SnHgCu2STe3 (No. 8) by DFT-r2SCAN → shortest Hg–neighbor distance in the first coordination shell 2.672 Å, longest Hg–X distance (X = first-shell neighbor) 2.838 Å
Hg5S3Se2 (No. 8) by DFT-r2SCAN → shortest Hg–neighbor distance in the first coordination shell 2.562 Å, longest Hg–X distance (X = first-shell neighbor) 2.682 Å